Computed values

We ran r²SCAN-D4/SMD//B3LYP-D4 on the cleavage of the Ga–P bond by H$_{3}$PO$_{4}$ in water for the GaCl$_{2}$(H$_{2}$O)-PH$_{2}$ cluster model of GaP (3 further explicit waters, etchant at 1 mol/L, a path on which the metal first binds the new group) (remark: this method missed its lab check; the change with temperature is unreliable; the metal has fewer neighbors than in many solids, so may react far more easily than its film; the metal may hold too few waters; ωB97M-V's barriers on metals are below measured ones) and found that its log10 of the Eyring rate per bond in s⁻¹ (80 °C, 1 mol/L of etchant) is 6.0 and its log10 of the Eyring rate per bond in s⁻¹ (160 °C, 1 mol/L of etchant) is 5.3.

We ran ωB97M-V/C-PCM//B3LYP-D4 on the aqueous cleavage of the Si-N bond of SiF3-N(SiH3)2 (a cluster model of silicon nitride) by H3PO4 (3 further explicit waters, etchant at 1 mol/L, associative path) (remark: this method missed its lab check; the change with temperature is unreliable; ωB97M-V's Si-N barriers are far below those from measured etch rates) and found that its log10 of the Eyring rate per bond in s⁻¹ (80 °C, 1 mol/L of etchant) is 4.0 and its log10 of the Eyring rate per bond in s⁻¹ (160 °C, 1 mol/L of etchant) is 3.5.

We ran PBE0-D3(BJ)/SMD//B3LYP-D4 on the aqueous cleavage of the Si-H bond of Si(BH3⁻)(SiH3)(OH)-H (a cluster model of silicon with boron) by OH⁻ (3 further explicit waters, etchant at 1 mol/L, associative path) (remark: this method missed its lab check; the change with temperature is unreliable; continuum solvation is poor at so high a charge) and found that its log10 of the Eyring rate per bond in s⁻¹ (80 °C, 1 mol/L of etchant) is -0.2.

When the aqueous cleavage of the Si-P bond of SiH2(OH)-PH2 (a cluster model of phosphorus-doped silicon) by OH⁻ (3 further explicit waters, etchant at 1 mol/L, associative path) is calculated with PBE0-D3(BJ)/SMD//B3LYP-D4 (remark: this method missed its lab check; the change with temperature is unreliable), the log10 of the Eyring rate per bond in s⁻¹ (80 °C, 1 mol/L of etchant) is 4.1.

When the aqueous cleavage of the Si-N bond of Si(NH2)2F-NHSiH3 (a cluster model of silicon nitride) by water (helped by NH4⁺) (3 further explicit waters, etchant at 1 mol/L, associative path) is calculated with ωB97M-V/C-PCM//B3LYP-D4 (remark: this method missed its lab check; the change with temperature is unreliable; ωB97M-V's Si-N barriers are far below those from measured etch rates), the log10 of the Eyring rate per bond in s⁻¹ (80 °C, 1 mol/L of etchant) is 3.2.

When the cleavage of the Si–O bond by NH$_{3}$ in water for the Si(OH)F$_{2}$-OSiH$_{3}$ cluster model of SiO$_{2}$ (3 further explicit waters, etchant at 1 mol/L, associative path) is calculated with ωB97M-V/C-PCM//B3LYP-D4 (remark: this method missed its lab check; the change with temperature is unreliable), the log10 of the Eyring rate per bond in s⁻¹ (80 °C, 1 mol/L of etchant) is 0.1.

We ran r²SCAN-D4/SMD//B3LYP-D4 on the cleavage of the Ge–O bond by H$_{3}$PO$_{4}$ in water for the GeCl(OH)$_{2}$-OGeH$_{3}$ cluster model of GeO$_{2}$ (3 further explicit waters, etchant at 1 mol/L, associative path) (remark: this method missed its lab check; the change with temperature is unreliable; rough, as its top isn't a saddle) and found that its log10 of the Eyring rate per bond in s⁻¹ (80 °C, 1 mol/L of etchant) is 6.7 and its log10 of the Eyring rate per bond in s⁻¹ (160 °C, 1 mol/L of etchant) is 5.7.

When the aqueous cleavage of the Si-Ge bond of SiH-Ge at a corner of a ten-atom cage cut from silicon and capped with H, as on a (111) face, with Si elsewhere (a cluster model of SiGe) by OH⁻ (3 further explicit waters, etchant at 1 mol/L, direct path with no adduct) is calculated with PBE0-D3(BJ)/SMD//B3LYP-D4 (remark: this method missed its lab check; the change with temperature is unreliable; ωB97M-V's barriers for Ge and SiGe are far above those from measured etch rates), the log10 of the Eyring rate per bond in s⁻¹ (80 °C, 1 mol/L of etchant) is 3.2.

When aqueous-phase hydrolytic Si–Cl bond scission facilitated by H$_{3}$PO$_{4}$ in the Si(SiH$_{3}$)$_{3}$–Cl cluster representing a halogen-etched Si surface (3 further explicit waters, etchant at 1 mol/L, associative path) is calculated with LC-ωPBE-D3(BJ)/SMD//B3LYP-D4 (remark: this method missed its lab check; the change with temperature is unreliable), the log10 of the Eyring rate per bond in s⁻¹ (80 °C, 1 mol/L of etchant) is 5.4 and the log10 of the Eyring rate per bond in s⁻¹ (160 °C, 1 mol/L of etchant) is 5.1.

We ran ωB97M-V/C-PCM//B3LYP-D4 on the aqueous cleavage of the Si-O bond of Si(CH3)3-OH (a cluster model of a low-k organosilicate) by HF (3 further explicit waters, etchant at 1 mol/L, direct path with no adduct) (remark: this method missed its lab check; the change with temperature is unreliable) and found that its log10 of the Eyring rate per bond in s⁻¹ (80 °C, 1 mol/L of etchant) is -6.0.

When water-induced Si-C bond scission in the Si(CH$_{2}$SiH$_{3}$)$_{2}$(OH)-CH$_{2}$SiH$_{3}$ cluster model of SiC or SiCO in aqueous solution (3 further explicit waters, in pure water, direct path with no adduct) is calculated with r²SCAN-D4/SMD//B3LYP-D4 (remark: this method missed its lab check; the change with temperature is unreliable), the log10 of the Eyring rate per bond in s⁻¹ (80 °C, in pure water) is -13.7 and the log10 of the Eyring rate per bond in s⁻¹ (160 °C, in pure water) is -10.3.

We ran ωB97M-V/C-PCM//B3LYP-D4 on the Al(OH)$_{2}$(H$_{2}$O)-OSi(OH)$_{3}$ + HF$_{2}$⁻ reaction in water (Al–O bond breaking, Al silicate cluster model) (3 further explicit waters, etchant at 1 mol/L, a path on which the metal first binds the new group) (remark: this method missed its lab check; the change with temperature is unreliable; the metal has fewer neighbors than in many solids, so may react far more easily than its film; the metal may hold too few waters; ωB97M-V's barriers on metals are below measured ones; forms with a further bridge, which can be much lower, were left out) and found that its log10 of the Eyring rate per bond in s⁻¹ (80 °C, 1 mol/L of etchant) is 2.8.

We ran ωB97M-V/C-PCM//B3LYP-D4 on Ge–O bond breaking by HF(aq) in the oxide of SiGe modeled as a GeF$_{3}$-OSiH$_{3}$ cluster (3 further explicit waters, etchant at 1 mol/L, associative path) (remark: this method missed its lab check; the change with temperature is unreliable) and found that its log10 of the Eyring rate per bond in s⁻¹ (80 °C, 1 mol/L of etchant) is 5.1.

We ran r²SCAN-D4/SMD//B3LYP-D4 on the hydrolytic cleavage of the B–F bond of [B(OH)$_{2}$F–F]⁻ by aqueous acid (H$_{3}$O⁺) (3 further explicit waters, etchant at 1 mol/L, dissociative path) (remark: this method missed its lab check; the change with temperature is unreliable) and found that its log10 of the Eyring rate per bond in s⁻¹ (80 °C, 1 mol/L of etchant) is 5.5 and its log10 of the Eyring rate per bond in s⁻¹ (160 °C, 1 mol/L of etchant) is 5.1.

When the aqueous cleavage of the Si-O bond of SiH-O at a corner of the cage Si4O6, whose other corners bear H (a cluster model of hydrogen silsesquioxane) by water (helped by H3PO4) (3 further explicit waters, etchant at 1 mol/L, associative path) is calculated with PBE0-D3(BJ)/SMD//B3LYP-D4 (remark: this method missed its lab check; the change with temperature is unreliable; a lower path may exist), the log10 of the Eyring rate per bond in s⁻¹ (80 °C, 1 mol/L of etchant) is 2.8 and the log10 of the Eyring rate per bond in s⁻¹ (160 °C, 1 mol/L of etchant) is 2.8.

When the aqueous cleavage of the Ge-Si bond of Ge(SiH3)3-SiH3 (a cluster model of SiGe) by OH⁻ (3 further explicit waters, etchant at 1 mol/L, direct path with no adduct) is calculated with LC-ωPBE-D3(BJ)/SMD//B3LYP-D4 (remark: this method missed its lab check; the change with temperature is unreliable; ωB97M-V's barriers for Ge and SiGe are far above those from measured etch rates), the log10 of the Eyring rate per bond in s⁻¹ (80 °C, 1 mol/L of etchant) is -10.1.